DFT results

[r2SCAN+rVV10//rev-vdW-DF2] CH3CH(CH3)OH(ads) → CH3C(CH3)OH(ads) + H(ads) on Mo(110) at a Br precoverage of 5.3 nm⁻², lateral cell area: 1.12 nm² (remark: the same calculation in rev-vdW-DF2 missed its lab check on clean surfaces' barriers; the layer rearranges into a higher form than its reference, and a lower one may exist): forward activation barrier from the adsorbed reactant = 1.33 eV, transition-state level on the energy profile, with the gas-phase reactant as zero = 0.41 eV, difference in gas-referenced transition-state energy between the covered and clean surfaces (covered − clean) = 0.69 eV
[RPBE//rev-vdW-DF2] N2O(ads) → N2(ads) + O(ads) on Ru(0001) at a CO precoverage of 9.8 nm⁻², lateral cell area: 1.02 nm² (remark: the reactant is unbound in this method, so this means little): forward activation barrier from the adsorbed reactant = 0.99 eV
[RPBE//rev-vdW-DF2] N2H4* → 2 NH2* on acac-precovered Rh(211) (1.7 acac/nm²), 1.78 nm² cell, acac: acetylacetonate: forward activation barrier from the adsorbed reactant = 0.31 eV, reverse reaction barrier with respect to separately adsorbed products = 2.38 eV
[optB88-vdW//rev-vdW-DF2] the reaction Ir(cod)(Cp)* → Ir(cyclo[CCH2CH2CHCHCH2CH2CH])(Cp)* + H* on Ir(211) precovered with 5.5 H per nm², 1.82 nm² cell, cod: 1,5-cyclooctadiene (remark: the same calculation in rev-vdW-DF2 missed its lab check on clean surfaces' barriers; an adsorbate's ring lies on the surface, and has nearly left its metal; the barrier may be far too high, as the path may not begin at the reactant's lowest pose): forward activation barrier from the adsorbed reactant = 0.58 eV
[r2SCAN+rVV10//rev-vdW-DF2] the reaction CH3N(CH3)CHC(CH2)O* → CH3N(CH2)CHC(CH2)O* + H* on Ni/Si-terminated NiSi(010) (axes b < a < c) (remark: the same calculation in rev-vdW-DF2 missed its lab check): forward activation barrier from the adsorbed reactant = 1.34 eV
[r2SCAN+rVV10//rev-vdW-DF2] reaction Al(EtCp)Cl2* → AlCl2* + (EtCp)* on Al-terminated NiAl(100) (remark: the same calculation in rev-vdW-DF2 missed its lab check; an adsorbate's ring lies on the surface, and has nearly left its metal): forward activation barrier from the adsorbed reactant = 0.09 eV
[r2SCAN+rVV10//rev-vdW-DF2] Al(N(CH3)2)Br* ⟶ Al(N(CH3)2)* + Br* over the Al termination of D023-type ZrAl3(110) (remark: the same calculation in rev-vdW-DF2 missed its lab check): forward activation barrier from the adsorbed reactant = 0.62 eV
[RPBE//rev-vdW-DF2] cleavage of CH3CCHNCH3* into CH3NCHCCH2* and H* on the Al/Cu-terminated (101) surface of θ-phase CuAl2 (remark: the surface itself rearranges): forward activation barrier from the adsorbed reactant = 1.41 eV
[optB88-vdW//rev-vdW-DF2] CH2CCH(ads) → CHCCH(ads) + H(ads) on HfN(100) with mixed Hf/N termination (remark: the same calculation in rev-vdW-DF2 missed its lab check): forward activation barrier from the adsorbed reactant = 1.20 eV